tetragonal barium titanium oxide in P4mm, point defect Er_Ti, atoms exchanged with reservoirs of the pure elements | DFT-HSE06 (remark: the perfect host is probably unstable at 0 K; a hybrid suits this metal reservoir poorly; the guest's 4f shell is frozen; not checked against measurements) | defect formation energy with EF halfway between the VBM and CBM 0.94 eV | stable charge state q at midgap EF -1 e | formation energy (charge -1, Fermi level at VBM) 2.61 eV
Aurivillius-phase SBT in Cmc2₁, point defect Bᵢ, atoms exchanged with reservoirs of the pure elements | DFT-HSE06 (remark: a lower state may be missing; not checked against measurements) | defect formation energy with EF halfway between the VBM and CBM -4.34 eV | stable charge state q at midgap EF 3 e | formation energy (charge +3, Fermi level at VBM) -9.97 eV | formation energy (charge +1, Fermi level at VBM) -2.72 eV
InAl₃P₄ in P4̄3m, point defect Sc_In, ordered alloy, elemental reference states for all atomic chemical potentials | rev-vdW-DF2 with HSE06 band edges (remark: not checked against measurements) | defect formation energy with EF halfway between the VBM and CBM -1.11 eV | stable charge state q at midgap EF 0.00 e
silicon carbodiimide nitride (Si₂CN₄) in Aea2, point defect Re_Si, atoms exchanged with reservoirs of the pure elements | r²SCAN with HSE06 band edges (remark: not checked against measurements) | defect formation energy with EF halfway between the VBM and CBM 5.98 eV | stable charge state q at midgap EF 0.00 e
YAG (Y3Al5O12) in Ia-3d, Br on O's site, with the pure elements as reservoirs | r²SCAN with HSE06 band edges (remark: not checked against measurements) | defect formation energy with EF halfway between the VBM and CBM 5.88 eV | stable charge state q at midgap EF 1 e
BiSbTe₃ in P2/m, point defect Siᵢ, ordered alloy, elemental reference states for all atomic chemical potentials | rev-vdW-DF2 with HSE06 band edges (remark: an unsure finite-size correction; a lower state may be missing; not checked against measurements) | defect formation energy with EF halfway between the VBM and CBM 1.47 eV | stable charge state q at midgap EF 2 e
Ga7AlAs8 in F-43m, Fe on Al's site, an ordered alloy, with the pure elements as reservoirs | rev-vdW-DF2 with HSE06 band edges (remark: not checked against measurements) | defect formation energy with EF halfway between the VBM and CBM 2.13 eV | stable charge state q at midgap EF -1 e
MgZnO₂ in Pmc2₁, point defect Ir_Zn, ordered alloy, elemental reference states for all atomic chemical potentials | DFT-HSE06 (remark: a hybrid suits this metal reservoir poorly; not checked against measurements) | defect formation energy with EF halfway between the VBM and CBM 4.54 eV | stable charge state q at midgap EF 1 e | formation energy (charge +3, Fermi level at VBM) 0.21 eV | formation energy (charge +2, Fermi level at VBM) 0.90 eV | formation energy (charge +1, Fermi level at VBM) 2.60 eV | formation energy (charge 0, Fermi level at VBM) 5.51 eV
MgZn₇Se₈ in F4̄3m, point defect As_Mg, ordered alloy, elemental reference states for all atomic chemical potentials | rev-vdW-DF2 with HSE06 band edges (remark: not checked against measurements) | defect formation energy with EF halfway between the VBM and CBM 3.48 eV | stable charge state q at midgap EF 1 e
antimonselite (antimony(III) selenide), point defect Asᵢ, atoms exchanged with reservoirs of the pure elements | r²SCAN+rVV10 with HSE06 band edges (remark: a lower state may be missing; not checked against measurements) | defect formation energy with EF halfway between the VBM and CBM 1.27 eV | stable charge state q at midgap EF 3 e
hafnium orthosilicate (HfSiO₄) in I4₁/amd, point defect Pt_Si, best-case growth conditions for incorporation, μ_Pt = 0 eV and μ_Si = -7.1 eV with the elemental standard states as zero | r²SCAN with HSE06 band edges (remark: not checked against measurements) | defect formation energy with EF halfway between the VBM and CBM 3.73 eV
zinc blende ZnS, point defect P_Zn, atoms exchanged with reservoirs of the pure elements | r²SCAN with HSE06 band edges (remark: not checked against measurements) | defect formation energy with EF halfway between the VBM and CBM 4.20 eV | stable charge state q at midgap EF 1 e
InAlP₂ in P4̄m2, point defect Cl_P, atoms exchanged with reservoirs of the pure elements | r²SCAN with HSE06 band edges (remark: not checked against measurements) | defect formation energy with EF halfway between the VBM and CBM 0.66 eV | stable charge state q at midgap EF 2 e
rock-salt PbSe in Fm-3m, K on Pb's site, with the pure elements as reservoirs | DFT-HSE06 (remark: not checked against measurements) | defect formation energy with EF halfway between the VBM and CBM -1.16 eV | stable charge state q at midgap EF -1 e | formation energy (charge -1, Fermi level at VBM) -0.80 eV
ferroelectric LiNbO3 in R3c, Cu on Nb's site, with the pure elements as reservoirs | r²SCAN with HSE06 band edges (remark: not checked against measurements) | defect formation energy with EF halfway between the VBM and CBM 9.90 eV | stable charge state q at midgap EF -2 e
GaAlSb2 in P-4m2, Ag on Ga's site, an ordered alloy, with the pure elements as reservoirs | DFT-HSE06 (remark: not checked against measurements) | defect formation energy with EF halfway between the VBM and CBM 1.64 eV | stable charge state q at midgap EF -2 e | formation energy (charge 0, Fermi level at VBM) 2.00 eV | formation energy (charge -1, Fermi level at VBM) 2.20 eV | formation energy (charge -2, Fermi level at VBM) 2.73 eV
3R-molybdenum(IV) sulfide, point defect Agᵢ, atoms exchanged with reservoirs of the pure elements | rev-vdW-DF2 with HSE06 band edges (remark: a lower state may be missing; not checked against measurements) | defect formation energy with EF halfway between the VBM and CBM 1.92 eV | stable charge state q at midgap EF 1 e
paratellurite (tellurium dioxide), Te-site Au, μ_i = μ_i(pure element) for every species | r²SCAN with HSE06 band edges (remark: not checked against measurements) | defect formation energy with EF halfway between the VBM and CBM 3.42 eV | stable charge state q at midgap EF -1 e
Dy2O3 in Ia-3, iron substituting for dysprosium, at the 8a Wyckoff position, CN = 6 (O), d_avg = 2.28 Å, Δμi = 0 for all exchanged species, referenced to the pure elements | DFT-HSE06 (remark: a hybrid suits this metal reservoir poorly; the guest's 4f shell is frozen; not checked against measurements) | defect formation energy with EF halfway between the VBM and CBM 5.36 eV | stable charge state q at midgap EF 0.00 e | formation energy (charge +3, Fermi level at VBM) 3.72 eV | formation energy (charge +2, Fermi level at VBM) 3.77 eV | formation energy (charge +1, Fermi level at VBM) 4.42 eV | formation energy (charge 0, Fermi level at VBM) 5.36 eV
gallium(III) antimonide-I, point defect Ptᵢ, atoms exchanged with reservoirs of the pure elements | DFT-HSE06 (remark: an unsure finite-size correction; a lower state may be missing; a hybrid suits this metal reservoir poorly; not checked against measurements) | defect formation energy with EF halfway between the VBM and CBM 0.85 eV | stable charge state q at midgap EF 0.00 e | formation energy (charge 0, Fermi level at VBM) 0.85 eV
arsenic(III) selenide (As₂Se₃) in C2/m, point defect Ag_As, at the 4i position with 6 Se nearest neighbours, average bond length 2.68 Å, with elemental reservoirs | r²SCAN+rVV10 with HSE06 band edges (remark: not checked against measurements) | defect formation energy with EF halfway between the VBM and CBM 0.53 eV | stable charge state q at midgap EF -2 e
B-niobia, point defect Ag_Nb, atoms exchanged with reservoirs of the pure elements | DFT-HSE06 (remark: a hybrid suits this metal reservoir poorly; not checked against measurements) | defect formation energy with EF halfway between the VBM and CBM 11.84 eV | stable charge state q at midgap EF -3 e | formation energy (charge +5, Fermi level at VBM) 6.02 eV | formation energy (charge +1, Fermi level at VBM) 10.99 eV | formation energy (charge -3, Fermi level at VBM) 17.96 eV | formation energy (charge -4, Fermi level at VBM) 20.51 eV
zinc-blende AlP in F-43m, Au on Al's site, with the pure elements as reservoirs | rev-vdW-DF2 with HSE06 band edges (remark: not checked against measurements) | defect formation energy with EF halfway between the VBM and CBM 3.06 eV | stable charge state q at midgap EF -1 e
zinc telluride (ZnTe) in F4̄3m, point defect Mn_Zn, atoms exchanged with reservoirs of the pure elements | rev-vdW-DF2 with HSE06 band edges (remark: not checked against measurements) | defect formation energy with EF halfway between the VBM and CBM 0.71 eV | stable charge state q at midgap EF 0.00 e